| Compound | Space group | System | Method | Remark | Work function [eV] |
|---|---|---|---|---|---|
| Zr5FePt2(010) surface | Pbam, no. 55 | 10.3 Å film | DFT-PBEsol | - | 3.60 |
| TaNb2Co9(0001) surface | R-3m, no. 166 | 12.3 Å film | SOGGA | - | 4.82 |
| L10 NiFe(110) surface | - | 8.7 Å film | r²SCAN+rVV10 | - | 4.65 |
| ZrTiSe2Te2 | - | tantalum atom occupying a zirconium lattice site (TaZr) in a sheet, 1 in 12 | BEEF-vdW | doubtful | 4.97 |
| kotulskite (palladium monotelluride) | - | (10-10) face, 7.2 Å film | rev-vdW-DF2 | - | 4.88 |
| Ti3TaRu4(110) surface | P4/mmm, no. 123 | 4.3 Å film | DFT-r2SCAN | doubtful | 4.35 |
| NbPt4Pd2 | - | thin film exposing the (110) face, about 11 Å thick (on the ordered crystal's own axes), with Au for the outermost Pd | DFT (LDA) | - | 5.40 |
| MoPt5 | - | thin film exposing the (010) face, about 12 Å thick, with Ni for the outermost Pt | v2-sregTM | - | 4.67 |
| MgPd6Ga8(0001) surface | R-3, no. 148 | 10.3 Å film | DFT-HSE06 | - | 4.41 |
| Zr2Si (dizirconium silicide) | I4/mmm, no. 139 | (100) face, 7.7 Å film | r²SCAN+rVV10 | - | 3.59 |
| VMo2CrN4(11-20) surface | P-6m2, no. 187 | 6.9 Å film | DFT (LDA) | - | 4.56 |
| LaPdIn2 | - | (001) film, about 11 Å thick | DFT-PBEsol | - | 3.90 |